Computed values

* ferroelectric o-phase (Pca21) Hf0.5Zr0.5O2 (111) layer between two grounded Ru (0001) contacts, 6 cation planes thick, ordered alloy, hcp Ru strained to fit the film, abrupt single-domain model, polarization counted from cubic fluorite, with Ta in place of the metal of the electrode's first plane at its top interface, polarized away from the top interface, at the interface that the polarization points toward: r²SCAN+rVV10 (remark: not checked against measurements; an electrode reconstructed) areal density of contacts from the film's Hf to the electrode's Ru 13.3 per nm², shortest length of contacts from the film's Hf to the electrode's Ru 2.95 Å, mean length of contacts from the film's Hf to the electrode's Ru 3.26 Å
* ferroelectric o-phase (Pca21) HfO2 (111) layer between two grounded Ru (0001) contacts, 6 cation planes thick, hcp Ru strained to fit the film, abrupt single-domain model, polarization counted from cubic fluorite, with 1/2 O removed and 1/2 F added for each outermost cation at its top interface, polarized away from the top interface, at the interface that the polarization points away from: r²SCAN+rVV10 (remark: not checked against measurements) areal density of contacts from the film's Hf to the electrode's Ru 29.0 per nm², shortest length of contacts from the film's Hf to the electrode's Ru 2.91 Å, mean length of contacts from the film's Hf to the electrode's Ru 3.41 Å